{"formula": "orthorhombic ScHf2Sn", "sg": "Cmcm, #63", "xc": "DFT (r2SCAN)", "⟨γ⟩_Wulff [J/m^2]": 1.49, "equilibrium morphology flatness": 1.15, "Wulff shape elongation": 1.05, "equilibrium morphology sphericity": 0.93, "energy of formation for a particle 5 nanometres in size [eV atom⁻¹]": -0.044}
{"formula": "orthorhombic LaCu5Si3", "sg": "Pnma, #62", "xc": "DFT (r2SCAN)", "⟨γ⟩_Wulff [J/m^2]": 1.246, "dominant facet family's share of the equilibrium crystal shape (ECS) area [%]": 39, "equilibrium morphology flatness": 1.05, "Wulff shape elongation": 1.06, "equilibrium morphology sphericity": 0.95, "energy of formation for a particle 5 nanometres in size [eV atom⁻¹]": -0.173}
{"formula": "zinc-blende InSb", "sg": "F-43m, #216", "xc": "DFT (LDA)", "⟨γ⟩_Wulff [J/m^2]": 0.539, "equilibrium morphology flatness": 1, "Wulff shape elongation": 1, "equilibrium morphology sphericity": 0.95, "energy of formation for a particle 5 nanometres in size [eV atom⁻¹]": 0.056}
{"formula": "orthorhombic GdRu2Si", "sg": "Cmcm, #63", "xc": "DFT (r2SCAN)", "⟨γ⟩_Wulff [J/m^2]": 1.71, "dominant facet family's share of the equilibrium crystal shape (ECS) area [%]": 30, "equilibrium morphology flatness": 1.04, "Wulff shape elongation": 1.05, "equilibrium morphology sphericity": 0.95, "energy of formation for a particle 5 nanometres in size [eV atom⁻¹]": -0.284}
{"formula": "tetragonal AgHg2AlTe4", "sg": "I-42m, #121", "case": "face: (0 0 1)", "xc": "DFT (r2SCAN)", "⟨γ⟩_Wulff [J/m^2]": 0.19, "dominant facet family's share of the equilibrium crystal shape (ECS) area [%]": 48, "equilibrium morphology flatness": 1.57, "Wulff shape elongation": 1, "equilibrium morphology sphericity": 0.88, "energy of formation for a particle 5 nanometres in size [eV atom⁻¹]": -0.262}
{"formula": "orthorhombic Ti3Si4", "sg": "Cmcm, #63", "xc": "DFT-PBEsol", "⟨γ⟩_Wulff [J/m^2]": 1.59, "dominant facet family's share of the equilibrium crystal shape (ECS) area [%]": 28, "equilibrium morphology flatness": 1.09, "Wulff shape elongation": 1.04, "equilibrium morphology sphericity": 0.94, "energy of formation for a particle 5 nanometres in size [eV atom⁻¹]": -0.484}
{"formula": "spinel ZnIn2O4", "xc": "DFT-PBEsol", "⟨γ⟩_Wulff [J/m^2]": 1.14, "equilibrium morphology flatness": 1, "Wulff shape elongation": 1, "equilibrium morphology sphericity": 0.945, "energy of formation for a particle 5 nanometres in size [eV atom⁻¹]": -1.451}
{"formula": "Ba4Fe4O11", "sg": "Cmmm", "xc": "DFT (r2SCAN)", "remark": "with most of the surface rearranged", "⟨γ⟩_Wulff [J/m^2]": 0.87, "equilibrium morphology flatness": 1.04, "Wulff shape elongation": 1.047, "energy of formation for a particle 5 nanometres in size [eV atom⁻¹]": -2.187}
{"formula": "Mg3Pd4Si", "sg": "P4/mmm", "xc": "r2SCAN+rVV10", "⟨γ⟩_Wulff [J/m^2]": 1.306, "equilibrium morphology flatness": 1, "Wulff shape elongation": 1.01, "equilibrium morphology sphericity": 0.92, "energy of formation for a particle 5 nanometres in size [eV atom⁻¹]": -0.465}
{"formula": "monoclinic TbInGe2O7", "sg": "C2/c, #15", "xc": "DFT (r2SCAN)", "⟨γ⟩_Wulff [J/m^2]": 1.09, "dominant facet family's share of the equilibrium crystal shape (ECS) area [%]": 34, "equilibrium morphology flatness": 1.25, "Wulff shape elongation": 1.006, "equilibrium morphology sphericity": 0.91, "energy of formation for a particle 5 nanometres in size [eV atom⁻¹]": -2.204}
{"formula": "cubic Gd3YO6", "sg": "Ia-3, #206", "xc": "r2SCAN+rVV10", "⟨γ⟩_Wulff [J/m^2]": 1.17, "equilibrium morphology flatness": 1, "Wulff shape elongation": 1, "energy of formation for a particle 5 nanometres in size [eV atom⁻¹]": -3.651}
{"formula": "ZrAuAl", "sg": "Pnma", "xc": "DFT (r2SCAN)", "⟨γ⟩_Wulff [J/m^2]": 1.69, "dominant facet family's share of the equilibrium crystal shape (ECS) area [%]": 29, "equilibrium morphology flatness": 1.093, "Wulff shape elongation": 1.03, "equilibrium morphology sphericity": 0.96, "energy of formation for a particle 5 nanometres in size [eV atom⁻¹]": -0.446}
{"formula": "orthorhombic TiNb4In", "sg": "Cmmm, #65", "xc": "DFT-PBEsol", "⟨γ⟩_Wulff [J/m^2]": 2.14, "dominant facet family's share of the equilibrium crystal shape (ECS) area [%]": 34, "equilibrium morphology flatness": 1.15, "Wulff shape elongation": 1.01, "equilibrium morphology sphericity": 0.94, "energy of formation for a particle 5 nanometres in size [eV atom⁻¹]": 0.227}
{"formula": "monoclinic GdB2O4(OH)", "sg": "P21/c, #14", "xc": "DFT (r2SCAN)", "⟨γ⟩_Wulff [J/m^2]": 0.62, "dominant facet family's share of the equilibrium crystal shape (ECS) area [%]": 24, "equilibrium morphology flatness": 1.24, "energy of formation for a particle 5 nanometres in size [eV atom⁻¹]": -2.575}
{"formula": "monoclinic Cu3ScO6", "sg": "C2/m, #12", "xc": "DFT (r2SCAN)", "⟨γ⟩_Wulff [J/m^2]": 0.568, "dominant facet family's share of the equilibrium crystal shape (ECS) area [%]": 56, "equilibrium morphology flatness": 2.58, "Wulff shape elongation": 1.12, "equilibrium morphology sphericity": 0.73, "energy of formation for a particle 5 nanometres in size [eV atom⁻¹]": -1.236}
{"formula": "hexagonal Zr4GaC2", "sg": "P63/mmc, #194", "xc": "DFT (r2SCAN)", "⟨γ⟩_Wulff [J/m^2]": 1.903, "equilibrium morphology flatness": 1.06, "Wulff shape elongation": 1, "equilibrium morphology sphericity": 0.93, "energy of formation for a particle 5 nanometres in size [eV atom⁻¹]": -0.515}